First-principles data

AgAuAlGaSe4 [I-4]
functional: DFT (r2SCAN)
remark: doubtful: the cell and its end members may not have kept one structure
E_mix (ref. AgAuGa2Se4 and AgAuAl2Se4, both I-4): 1.370 meV/atom